Computed values

compound & case & theory & remark & thermodynamic transition level ε(0/-1) relative to the 4H-SiC valence band maximum [eV] & thermodynamic transition level ε(-1/-2) relative to the 4H-SiC valence band maximum [eV] \\
\hline
C vacancy with added 2 H near the interface of nitrided SiO2 on the polar faces of 4H-SiC & 3.8 Å into 4H-SiC from interface 1, Si face (0001) of 4H-SiC against nitrided SiO2 & r2SCAN & one site in one model; a metastable level in HSE06; the same calculation in HSE06 missed its lab check & 2.52 & 2.57 \\